Computed values

compound  space group  case  theory  remark  result
Ir<sub>3</sub>Zn (100)  I4/mmm, tetragonal  film thickness 3.8 Å  DFT-r2SCAN  -  mean nearest-neighbour distance 2.547 Å; z<sub>max</sub> − z<sub>min</sub> of the slab's atomic positions 2.768 Å; smallest interatomic separation 2.510 Å
PrMnGe  P4/nmm  (100) surface, 8.0 Å film  DFT-PBEsol  -  mean nearest-neighbour distance 2.387 Å; z<sub>max</sub> − z<sub>min</sub> of the slab's atomic positions 6.299 Å; smallest interatomic separation 2.097 Å
La<sub>2</sub>PtGa (010)  P2<sub>1</sub>/m, monoclinic  film thickness 8.6 Å  DFT-r2SCAN  -  mean nearest-neighbour distance 2.814 Å; z<sub>max</sub> − z<sub>min</sub> of the slab's atomic positions 6.604 Å; smallest interatomic separation 2.636 Å
CaY<sub>2</sub>Se<sub>4</sub> (110)  Imma, orthorhombic  film thickness 11.6 Å  DFT-HSE06  -  mean nearest-neighbour distance 2.819 Å; z<sub>max</sub> − z<sub>min</sub> of the slab's atomic positions 10.06 Å; smallest interatomic separation 2.761 Å
Sc<sub>4</sub>C<sub>2</sub>F<sub>3</sub>  P-3m1, trigonal  2D sheet, 1L  r2SCAN+D3(BJ)  -  mean nearest-neighbour distance 2.230 Å; geometric thickness (center to center of the outermost atoms) 10.25 Å; unit-cell parameter a 3.273 Å
Mn3Ir  Pm-3m  (111) surface, 8.2 Å film  DFT-PBEsol  doubtful  mean nearest-neighbour distance 2.379 Å; z<sub>max</sub> − z<sub>min</sub> of the slab's atomic positions 6.162 Å; smallest interatomic separation 2.346 Å
ordered Hg<sub>0.2</sub>Zn<sub>0.8</sub>Te (11-20)  R3m, rhombohedral  film thickness 8.7 Å  DFT-r2SCAN  -  mean nearest-neighbour distance 2.622 Å; z<sub>max</sub> − z<sub>min</sub> of the slab's atomic positions 7.674 Å; smallest interatomic separation 2.589 Å
Sc<sub>4</sub>TiIn<sub>5</sub> (110)  P4/mmm, tetragonal  film thickness 8.8 Å  DFT-r2SCAN  -  mean nearest-neighbour distance 3.053 Å; z<sub>max</sub> − z<sub>min</sub> of the slab's atomic positions 6.884 Å; smallest interatomic separation 2.851 Å
ScPtGaAl  -  (110) thin film, ≈12-Å-thick layer with the outermost Sc substituted by Ti, indices in the ordered crystal's lattice basis  DFT-PBEsol  -  mean nearest-neighbour distance 2.541 Å; geometric thickness (center to center of the outermost atoms) 9.914 Å; substituent–host nearest-neighbor distance in the film 2.486 Å
LuLaO<sub>2</sub> (11-20)  R-3m, rhombohedral  film thickness 6.7 Å  DFT-r2SCAN  -  mean nearest-neighbour distance 2.288 Å; z<sub>max</sub> − z<sub>min</sub> of the slab's atomic positions 5.400 Å; smallest interatomic separation 2.159 Å
AgSnInSe<sub>3</sub> (110)  Cmcm, orthorhombic  film thickness 11.3 Å  DFT-r2SCAN  -  mean nearest-neighbour distance 2.619 Å; z<sub>max</sub> − z<sub>min</sub> of the slab's atomic positions 10.83 Å; smallest interatomic separation 2.538 Å
Sr2RhCuO6  -  (100) film, about 10 Å thick, with N for the outermost O  DFT-PBEsol  -  mean nearest-neighbour distance 1.980 Å; geometric thickness (center to center of the outermost atoms) 11.14 Å; substituent–host nearest-neighbor distance in the film 1.638 Å